DFT results

* orthorhombic Hf3GaN (hafnium gallium nitride) (space group Cmcm), neutral native N interstitial, 30-atom cell, chemical potentials of the pure elements: hybrid DFT (HSE06) (remark: doubtful: it includes the strain energy of another functional's geometry) defect formation energy -1.27 eV
* monoclinic Ba2CaSnTe4 (barium calcium tin telluride) (space group P2/m), neutral Te vacancy (next to 3 Ba, 2 Ca and 1 Sn), 32-atom cell, chemical potentials of the pure elements: DFT (r2SCAN) defect formation energy 3.91 eV
* trigonal HgP2 (mercury phosphide) (space group P-3m1), neutral Hg vacancy, 27-atom simulation cell, P-rich chemical potentials: PET-MAD-S 1.6 (machine-learned potential) (remark: doubtful: it includes the strain energy of another functional's geometry) defect formation energy 0.23 eV
* trigonal intermetallic YIrBi (space group P31m), neutral native Y interstitial, 27-atom cell, chemical potentials of the pure elements: r2SCAN-L (remark: doubtful: it includes the strain energy of another functional's geometry) defect formation energy 2.21 eV
* cubic intermetallic ScHfPtPd (space group F-43m), neutral Pd vacancy, 32-atom cell, chemical potentials of the pure elements: PET-OMAD-S (machine-learned potential) defect formation energy 1.77 eV
* Mg3Y3Ag2Zn (space group P31m), neutral Mg-on-Ag antisite, 27-atom cell, from the pure elements: optPBE-vdW (remark: doubtful: it includes the strain energy of another functional's geometry) defect formation energy 1.00 eV
* Ca4AuGa3 (space group Pmm2), neutral Au-on-Ga antisite (site 2 of 3), 32-atom cell, from the pure elements: hybrid DFT (HSE06) (remark: doubtful: it includes the strain energy of another functional's geometry) defect formation energy -0.31 eV
* Mo4S7Se (space group P3m1), neutral Mo vacancy (site 4 of 4), 36-atom cell, from the pure elements: MACE-MPA-0 (machine-learned potential) (remark: doubtful: it includes the strain energy of another functional's geometry) defect formation energy 5.45 eV
* orthorhombic Pb5CdSe3Te3 (space group Pmm2), neutral Pb vacancy (site 5 of 5), 24-atom cell, chemical potentials of the pure elements: vdW-DF-cx (remark: doubtful: it includes the strain energy of another functional's geometry) defect formation energy 2.14 eV
* Zr2Ta3Si4 (space group P21/c), neutral Ta vacancy (14-fold site), 36-atom cell, from the pure elements: DFT (PBEsol) defect formation energy 3.32 eV
* triclinic ScSeS (space group P-1), neutral Se vacancy, 36-atom cell, chemical potentials of the pure elements: r2SCAN+D3(BJ) (remark: doubtful: it includes the strain energy of another functional's geometry) defect formation energy 0.37 eV
* orthorhombic ZrPdSi (zirconium palladium silicide) (space group Pnma), neutral Pd antisite on the Zr site, 24-atom cell, chemical potentials of the pure elements: SevenNet-0 (machine-learned potential) defect formation energy 1.23 eV